Computed values

- SrCs₃Br₅ in C2/c, compare: mixture: LDA against the same mixture relaxed again energy in LDA above the mixture of its competing phases 24 meV per atom
- Sn₈AuPd in C222, compare: mixture: LDA against the same mixture energy in LDA above the mixture of its competing phases -28 meV per atom
- Tl2PtI6 in P4/mnc, compare: mixture: LDA against the same mixture energy in LDA above the mixture of its competing phases -25 meV per atom
- Ru₇B₃ in P6₃mc, compare: mixture: LDA against the same mixture energy in LDA above the mixture of its competing phases 83 meV per atom
- MoPt2 in Immm, compare: mixture: LDA against the same mixture energy in LDA above the mixture of its competing phases -76 meV per atom
- orthorhombic FeLuO₃ in Pnma, compare: mixture: LDA against the same mixture energy in LDA above the mixture of its competing phases 23 meV per atom
- Ga₂Zn₂La in I4/mmm, compare: mixture: LDA against the same mixture energy in LDA above the mixture of its competing phases -21 meV per atom
- BaBeO₄H₄ in I4cm, compare: mixture: LDA against the same mixture energy in LDA above the mixture of its competing phases 34 meV per atom
- NiNbB in Cmcm, compare: mixture: LDA against the same mixture energy in LDA above the mixture of its competing phases 7 meV per atom
- Y₂CaK₂Se₅ in R3m, compare: mixture: LDA against the same mixture energy in LDA above the mixture of its competing phases 42 meV per atom
- Cd2SnS4 in Imma, compare: mixture: LDA against the same mixture energy in LDA above the mixture of its competing phases 31 meV per atom
- double perovskite TaLuBa₂O₆, compare: mixture: LDA against the same mixture energy in LDA above the mixture of its competing phases -108 meV per atom